DFT results

potassium silver gold sulfide (K2AgAuS2) (C2/m, No. 12) by r²SCANh → total (electronic + ionic) dielectric constant 7.7
Al4SiTe4 (I-4) by HSEsol → total (electronic + ionic) dielectric constant 10.0
KZnAlS3 (Cc) by r2SCAN → total (electronic + ionic) dielectric constant 7.7
yttrium silver oxide (YAgO2) (R-3m, No. 166) by r²SCANh → total (electronic + ionic) dielectric constant 9.5
titanium tantalum oxide (Ti4Ta2O13) (C2/c, No. 15) by r²SCANh → total (electronic + ionic) dielectric constant 185.9
Ca7Si16O39 (R3) by PBEsol → total (electronic + ionic) dielectric constant 5.3
Ba3Be4Si4B4O21 (Pmn2_1, No. 31) by r2SCAN → total (electronic + ionic) dielectric constant 9.2
SrWON2 (Pna21) by r²SCANh → total (electronic + ionic) dielectric constant 29.1
ordered Hg0.2Zn0.8SiAs2 (I-4, No. 82) by r²SCANh → total (electronic + ionic) dielectric constant 12.8
4H-carborundum by r2SCAN → total (electronic + ionic) dielectric constant 10.0 [experiment: static permittivity 9.7 (4H, 300 K)]
CdIn3AsSe4 (R3m, No. 160) by r²SCAN+rVV10 → total (electronic + ionic) dielectric constant 9.8
beta-tantalum oxide nitride (P2_1/c, No. 14) by r²SCANh → total (electronic + ionic) dielectric constant 24.0
barium ruthenium oxide (BaRuO4) (P2_1/c, No. 14) by r²SCAN, with HSE06's ε∞ → total (electronic + ionic) dielectric constant 12.8
SrTa2O6 (strontium metatantalate) (P-31m, No. 162) by r2SCAN → total (electronic + ionic) dielectric constant 16.6 [experiment: SrTa2O6 (phase not stated): static permittivity 110]
Cd2ZnGaSi2As5S (P1, No. 1) by HSEsol → total (electronic + ionic) dielectric constant 11.7
Li2Ti3Pd2AuIn3 (I-4m2, No. 119) by HSEsol → total (electronic + ionic) dielectric constant 29.6